First-principles data

DFT-LDA run on ordered GaSe0.625S0.375 (space group P1), S-site Cl (site 2 of 3), 1 in 6 (remark: doubtful: it includes the strain energy of another functional's geometry) finished: substitution energy = 0.9 eV
AM05 run on ordered Sn0.4Si0.6C (space group P3m1), C-site B (site 5 of 5), 1 in 15 (remark: doubtful: it includes the strain energy of another functional's geometry) finished: substitution energy = 1.2 eV